Simulation summary

## NiCuBi2 (P-3m1)
GGA-PBEsol results
bulk modulus: 93 GPa

## Ba-Pt-Ga-Sn compound BaPtGaSn2 (#44)
MACE-MPA-0 (machine-learned potential) results
volume: 26.1 Å³/atom